Calculated properties

| compound | symmetry | system | theory | remark | result |
|---|---|---|---|---|---|
| Co<sub>4</sub>Cu<sub>5</sub>Ni | P2/m | -0.8% [100] uniaxial strain | EAM (force field) | - | cell volume per atom 11.4 Å3/atom |
| CdO<sub>4</sub>Sn<sub>3</sub> | I4mm | at a pressure of 4 GPa | HSE06+D3 | - | calculated direct gap E<sub>g</sub>,dir 1.643 eV |
| FeCo3Zn4 | P4/mmm | - | SevenNet-l3i5 (machine-learned potential) | - | G<sub>H</sub> 53.02 GPa; Young's modulus (Voigt–Reuss–Hill average) 141.8 GPa; elastic stiffness c11 216.6 GPa; elastic stiffness c12 87.21 GPa; elastic stiffness c13 127.2 GPa; elastic stiffness c33 195.0 GPa |
| Mg<sub>3</sub>O<sub>8</sub>V<sub>2</sub>Zn | R-3m | +1.2% [0001] uniaxial strain | DFT-PBEsol | - | cell volume per atom 10.4 Å3/atom |
| NbPt<sub>2</sub>Se<sub>3</sub>Te<sub>3</sub> | Cm | at a pressure of 4 GPa | optB88-vdW | doubtful: the average over energy may be far from the value at the Fermi level itself, and can even change the other way | DOS within ~0.2 eV of E<sub>F</sub> 0.516 states/eV per atom |
| FePt<sub>9</sub>V<sub>2</sub> | P4/mmm | - | PBEsol+DMFT | - | calculated band gap 0.00 eV |
| AgCu<sub>7</sub> | P-6m2 | at a pressure of 6 GPa | DFT-PBEsol | - | DOS within ~0.2 eV of E<sub>F</sub> 0.315 states/eV per atom |
| C<sub>7</sub>H<sub>11</sub>NO<sub>5</sub> | P-1 | - | r²SCAN+D3(BJ) | - | unit-cell parameter a 6.606 Å; b-axis lattice constant 7.003 Å; cell parameter along the c axis 9.715 Å; ρ 1.527 g/cc; mean NN distance 1.093 Å; shortest bond length from C to its first coordination sphere 1.079 Å |
| BaBiAsO6 | P312 | - | mBJ | - | calculated band gap 2.94 eV |
| Li2BaSiO4 | I-42m | -2% biaxial strain in the (100) plane | DFT-PBEsol | - | lowest photon energy hν with α ≥ 10 μm⁻¹ 6.027 eV; optical reflectivity at a wavelength of 589 nm 9.136 %; 589 nm refractive index 1.866; extinction coefficient κ (λ = 589 nm) 0.000; 193 nm refractive index 2.400; extinction coefficient κ (λ = 193 nm) 0.255 |
| As<sub>4</sub>CaMn<sub>8</sub>Sr | P2/m | - | HSE12 | - | calculated band gap 0.00 eV |
| AgCl<sub>6</sub>Fr<sub>2</sub> | Fm-3m | - | DFT-PBEsol | - | cell volume per atom 29.7 Å3/atom |
| Al<sub>5</sub>NiPdSr | Imm2 | - | vdW-DF2 | - | DOS within ~0.2 eV of E<sub>F</sub> 0.328 states/eV per atom |
| Al<sub>3</sub>BCo<sub>6</sub>Y<sub>2</sub> | P-6m2 | [0001] axis strained by -3%, remaining dimensions unchanged | DFT-PBEsol | - | mean NN distance 2.289 Å; shortest bond length from B to its first coordination sphere 2.081 Å; d<sub>max</sub> from B to its first coordination shell 2.081 Å |
| Ni<sub>2</sub>Si<sub>5</sub>Zr | I4/mmm | - | RPA@r²SCAN | - | formation energy -0.12 eV per atom |
| Fe<sub>3</sub>RuTi<sub>4</sub> | I4/mmm | (001)-plane biaxial strain: -0.75% | SevenNet-l3i5 (machine-learned potential) | - | cell volume per atom 13.2 Å3/atom |